Calculated properties

| formula | system | theory | remark | Em(P_Rh–V_Rh) along [-101] [eV] | Em(P_Rh–V_Rh) along [1-21] [eV] | Em of the P interstitial/interstitialcy along [-101] [eV] | Em of the P interstitial/interstitialcy along [1-21] [eV] |
|---|---|---|---|---|---|---|---|
| P diffusion along the coherent interface of Rh(111) with Ru(0001) | 1:1 interface supercell, azimuthal rotation 0°, misfit strain of -0.6% and -0.6% taken up by Ru | RPBE | the same calculation in r2SCAN missed its lab check; an idealized interface | 0.53 | 0.53 | 1.83 | 1.83 |